[DFT (LDA)] Co1 Fe2 Ni1 (space group P4/mmm), (001)-plane biaxial strain: +1%: net spin moment = 1.92 μB per atom
[DFT (PBE)] MnPt6Si (space group P4/mmm) (remark: not the ground state): net spin moment = 0.00 μB per atom
[DFT (r2SCAN)] Pt1 Re1 Te4 (space group P2/m): net spin moment = 0.22 μB per atom
[PBE+U] F5 Ni2 Rb1 (space group Imma): net spin moment = 0.50 μB per atom
[revTPSS] CsCl-type BeCo: net spin moment = 0.18 μB per atom
[DFT (PBEsol)] ordered MnP₀.₅As₀.₅ (space group Pmn2₁), (001)-plane biaxial strain: +3%: net spin moment = 0.81 μB per atom
[DFT (PBEsol)] Cr2 Mg1 O4 (space group I4₁/amd), +3% biaxial strain in (001), no Poisson relaxation: net spin moment = 0.00 μB per atom
[WC] La2 Mo1 N2 O2 (space group P6̄m2): net spin moment = 0.14 μB per atom
[DFT (LDA)] Ni1 O1 (space group Fm3̄m), (110)-plane biaxial strain: -0.8% (remark: not the ground state): net spin moment = 0.00 μB per atom
[DFT (PBEsol)] rutile-type CuF₂ (space group P4₂/mnm), (001)-plane biaxial strain: -1.2%: net spin moment = 0.33 μB per atom
[PBE+U] O6 Sr3 V1 Zn1 (space group Cc): net spin moment = 0.09 μB per atom
[DFT (r2SCAN)] Fe1 Mn1 Pd1 Pt1 (space group Pmmm), at 10 GPa: net spin moment = 0.00 μB per atom